{"formula": "clean Ru(0001) surface", "case": "O atom (bonded to H and Si, and to Ru of the surface) of intact adsorbed SiMe3(OH), coverage 0.99 per nm²", "xc": "PBEsol ΔSCF on r2SCAN+rVV10 geometries", "remark": "not checked against measurements", "core-level O 1s binding-energy shift (relative to O bonded to H and Si in gaseous SiMe3(OH), after adding the adsorbate-free surface's work function) [eV]": -0.63}